Calculated properties

PET-OMat-S (machine-learned potential) gives Ti2IrN in No. 166 a softest optical mode frequency at q = 0 (negative if unstable) of 106.1 1/cm.

MACE-MPA-0 (machine-learned potential) gives ordered PbGe0.5Sn0.5 in No. 25 (at 1.5 GPa) a cell volume per atom of 34 Å^3/atom.

r2SCAN gives Cd4Be2STe5 in No. 156 a softest optical mode frequency at q = 0 (negative if unstable) of -174.1 1/cm.

PBEsol predicts that Pt2Si in No. 139 (+1% uniaxial strain along [001]) (remark: without LO-TO splitting) has a highest Γ-point phonon frequency of 339 1/cm.

HSE06 predicts that Au2Ga2Se3Te in No. 5 has a mass density of 7.146 g/cm^3, a mean NN distance of 2.481 angstrom, a lattice constant a of 12.76 angstrom, a b of 6.023 angstrom, a unit-cell edge length c of 6.127 angstrom and a ∠(a, c) of the conventional cell of 117.6 deg.

HISS gives Ga4Al3NP6 in No. 160 a theoretical lowest direct band-gap energy E_dir of 1.678 eV.

MS-PBEl gives NaBr3 in No. 2 (remark: doubtful) an electron effective mass m* of 0.50 m_0.

SevenNet-l3i5 (machine-learned potential) gives LaCu2BiO2S2 in No. 99 (on the lattice of LaCu2BiO2Se2) a softest optical mode frequency at q = 0 (negative if unstable) of -31.78 1/cm.